{"formula": "LaB₄C₂", "sg": "Amm2", "case": "neutral B vacancy (8-fold site), supercell size: 28 atoms", "xc": "GGA-PBE", "maximum change in position of a host atom [Å]": 0.154}
{"formula": "GaIn₃P₄", "sg": "P4̄m2", "case": "neutral Cu interstitial, +1.6% biaxial epitaxial strain on (001) (ordered-phase indexing), 32-atom simulation cell", "xc": "GGA-PBE", "maximum change in position of a host atom [Å]": 0.082}
{"formula": "MoTaN₂", "sg": "P3̄m1", "case": "neutral C interstitial, supercell size: 32 atoms", "xc": "GGA-PBE", "maximum change in position of a host atom [Å]": 0.611}
{"formula": "CaSbAsO₆", "sg": "P312", "case": "neutral Cu interstitial, supercell size: 27 atoms", "xc": "GGA-PBEsol", "maximum change in position of a host atom [Å]": 0.180}